First-principles data

PBEsol gives Bi incorporated on the Sn sublattice in orthorhombic TiSnS₄ (Imma, No. 74) (1 in every 6 substituted) a substitution energy E_sub of 0.41 eV.
r²SCAN+D4 gives O substituting for Cl in CsHClF (Ima2) (1 in 8) (remark: doubtful: it includes the strain energy of another functional's geometry) a substitution energy E_sub of 2.21 eV.
PBEsol predicts that Sc incorporated on the Sn sublattice in trigonal ordered Sn₀.₂Si₀.₈C (P3m1, No. 156) (1 in every 4 substituted) has a substitution energy E_sub of -1.18 eV.
PBEsol gives V substituting for Ta in TaNbN (P3m1) (1 in 9) a substitution energy E_sub of 0.08 eV.
PBE+D3 gives Bi incorporated on the Te sublattice (site 5 of 6) in triclinic Hg₂ZnTe₃ (P1, No. 1) (1 in every 12 substituted) (remark: doubtful: it includes the strain energy of another functional's geometry) a substitution energy E_sub of 1.32 eV.
LDA gives C incorporated on the N sublattice in layered hexagonal scandium mononitride (1 in every 16 substituted) (remark: doubtful: it includes the strain energy of another functional's geometry) a substitution energy E_sub of 5.04 eV.
PET-MAD-S 1.6 (machine-learned potential) predicts that Cl incorporated on the B sublattice (site 2 of 3) in omega-tungsten diboride (1 in every 32 substituted) has a substitution energy E_sub of 7.90 eV.
MACE-MPA-0 (machine-learned potential) predicts that Sb incorporated on the Se sublattice in a sheet of ordered AlSe₀.₅S₀.₅ (1 in every 9 substituted) has a substitution energy E_sub of 2.35 eV.
PBEsol predicts that Hg incorporated on the Au sublattice in trigonal InAuSb₂ (P3m1, No. 156) (1 in every 9 substituted) has a substitution energy E_sub of -0.08 eV.
MACE-MPA-0 (machine-learned potential) gives Br incorporated on the Te sublattice (next to 1 Cd and 3 Mg) in trigonal ordered Cd₀.₅Mg₀.₅Te (P3m1, No. 156) (1 in every 18 substituted) a substitution energy E_sub of -0.19 eV.
WC gives Sr incorporated on the Y sublattice in hexagonal La₃Y (P6₃/mmc, No. 194) (1 in every 6 substituted) (remark: doubtful: it includes the strain energy of another functional's geometry) a substitution energy E_sub of 0.35 eV.
PBEsol predicts that O incorporated on the N sublattice (3-fold site) in hexagonal Sr₆GaN₅ (P6₃/mcm, No. 193) (1 in every 10 substituted) (remark: doubtful: it includes the strain energy of another functional's geometry) has a substitution energy E_sub of -2.96 eV.
PBEsol gives Si incorporated on the Al sublattice (10-fold site) in rhombohedral PtCuAl₄ (R3̄m, No. 166) (1 in every 16 substituted) a substitution energy E_sub of 0.24 eV.
PBE predicts that O incorporated on the N sublattice (next to 1 In and 5 Sc) in monoclinic ordered Sc₀.₈In₀.₂N (C2/m, No. 12) (1 in every 15 substituted) has a substitution energy E_sub of -2.77 eV.
WC predicts that N incorporated on the O sublattice (2-fold site) in tetragonal Ba₂LaCu₂TaO₈ (P4/mmm, No. 123) (1 in every 16 substituted) (remark: doubtful: it includes the strain energy of another functional's geometry) has a substitution energy E_sub of 4.58 eV.
PET-OMat-S (machine-learned potential) gives Ir substituting for Rh in Li4RhH4 (I4/m) (1 in 4) a substitution energy E_sub of -0.04 eV.
RPBE gives Ga substituting for Si in HfSiO4 (F-43m) (1 in 4) a substitution energy E_sub of 5.68 eV.
SevenNet-l3i5 (machine-learned potential) predicts that W incorporated on the Mn sublattice in tetragonal MnFe₂Al (I4/mmm, No. 139) (1 in every 8 substituted) has a substitution energy E_sub of -0.17 eV.
PET-OMat-S (machine-learned potential) gives Sb incorporated on the Si sublattice in trigonal ordered Si₀.₅Ge₀.₅ (P3̄m1, No. 164) (1 in every 18 substituted) a substitution energy E_sub of 0.63 eV.
LDA predicts that In incorporated on the Sn sublattice (next to 6 S) in monoclinic TiSn₃S₇Se (Cm, No. 8) (1 in every 6 substituted) (remark: doubtful: it includes the strain energy of another functional's geometry) has a substitution energy E_sub of 0.47 eV.
r2SCAN gives Hf incorporated on the Y sublattice in hexagonal yttrium disilicide (1 in every 12 substituted) a substitution energy E_sub of 1.52 eV.
PBE gives N substituting for C (site 1 of 5) in Ti2Si3C5 (Cm) (1 in 15) (remark: doubtful: it includes the strain energy of another functional's geometry) a substitution energy E_sub of -1.91 eV.
r2SCAN predicts that Ga incorporated on the Sn sublattice (8-fold site) in orthorhombic Ba₅Sn₃ (Fmmm, No. 69) (1 in every 12 substituted) (remark: doubtful: it includes the strain energy of another functional's geometry) has a substitution energy E_sub of 1.56 eV.
PBE+D3(BJ) predicts that Re incorporated on the Mo sublattice (site 1 of 3) in hexagonal ordered MoS₁.₅Se₀.₅ (P6̄m2, No. 187) (1 in every 12 substituted) has a substitution energy E_sub of 1.63 eV.
PBE gives I incorporated on the Te sublattice in cubic ruthenium ditelluride (1 in every 16 substituted) a substitution energy E_sub of 0.79 eV.
LDA predicts that Na substituting for Li in Li2FeCoP2 (P-4m2) (1 in 8) (remark: doubtful: it includes the strain energy of another functional's geometry) has a substitution energy E_sub of 0.84 eV.
SCAN predicts that Bi substituting for Sn (next to 3 Ge and 1 Sn) in Sn3Ge2Si (P3m1) (1 in 12) (remark: doubtful: it includes the strain energy of another functional's geometry) has a substitution energy E_sub of 0.79 eV.
PET-OMat-S (machine-learned potential) predicts that As incorporated on the S sublattice in trigonal titanium(IV) sulfide (P3̄m1, No. 164) (1 in every 18 substituted) (remark: doubtful: it includes the strain energy of another functional's geometry) has a substitution energy E_sub of 2.01 eV.
r2SCAN predicts that Ga substituting for Zn in MgCd2ZnS4 (P3m1) (1 in 4) (remark: doubtful: it includes the strain energy of another functional's geometry) has a substitution energy E_sub of 1.39 eV.
PET-OMat-S+D3(BJ) (machine-learned potential) predicts that Si incorporated on the Ga sublattice (site 7 of 8) in trigonal ordered GaSe₀.₆₂₅S₀.₃₇₅ (P3m1, No. 156) (1 in every 24 substituted) has a substitution energy E_sub of 1.10 eV.
PBE predicts that O substituting for N (next to 2 In, 2 Sc and 2 Y) in YSc2InN4 (Pmmm) (1 in 16) (remark: doubtful: it includes the strain energy of another functional's geometry) has a substitution energy E_sub of -2.70 eV.
MACE-MPA-0 (machine-learned potential) predicts that Ge incorporated on the As sublattice in rhombohedral ordered In₀.₅Al₀.₅P₀.₅As₀.₅ (R3m, No. 160) (1 in every 7 substituted) has a substitution energy E_sub of 1.09 eV.